Computed values

(001)-oriented orthorhombic CsSi surface in Cmcm, 11.7 Å film
functional: AM05
vacuum work function: 1.54 eV

CsPbIBr2 in P4/mmm
functional: DFT (PBE)
remark: doubtful: the cell and its end members may not have kept one structure
E_mix (ref. CsPbBr₃ and CsPbI₃, both Pm3̄m): 3.803 meV per atom

Si6CN7 in Pm, middle pair
functional: PBE+D3
remark: doubtful: it includes the strain energy of another functional's geometry
E(pair) − E(isolated defects): -0.060 eV

rhombohedral GeBi₂Te₄ in R3m
functional: hybrid DFT (HSE06)
remark: doubtful: the step to a band edge, which was taken from another method's bands, may not hold here
calculated band gap: 0.47 eV
experimental value: GeBi2Te4 (R-3m): band gap = 0.18 eV

SiGe in Cmc21, neutral Li interstitial, under +2.4% of biaxial strain in the (10-10) plane, 32-atom cell, Ge-rich
functional: DFT (PBEsol)
energy of formation: -0.03 eV

Sc2GaIn3N6 in C2/m
functional: PBEsol0
calculated band gap: 3.40 eV

tetragonal Pt₅InP in P4/mmm, cadmium-on-indium substitution, 1 in 4
functional: PET-MAD-S 1.6 (machine-learned potential)
substitutional energy: 0.59 eV

monoclinic Hf₂TaW₂C₅ in C2/m
functional: rev-vdW-DF2
D(E) averaged from about 0.4 eV below to about 0.4 eV above E_F: 0.288 states/eV per atom